InAl5AsSb5 [P3m1, No. 156] (at 1.5 gigapascals) was studied in HSE06, where its computed smallest direct gap equals 1.261 eV.
Within vdW-DF-cx, GaAlSb2 [Pmm2, No. 25] is found to have a computed smallest direct gap of 0.575 eV.
Within DD-PBE0, RbNaO [F-43m, No. 216] is found to have a computed smallest direct gap of 4.090 eV and a median energy of the optical transitions of 9.442 eV.
Within HSE06, Ag2GeS2Te [Cmc21, No. 36] (under +4.5% shear between [010] and [001]) is found to have a computed smallest direct gap of 1.393 eV, an energy relative to the unstrained cell of 2.524 meV/atom and a shear stress of 0.699 GPa.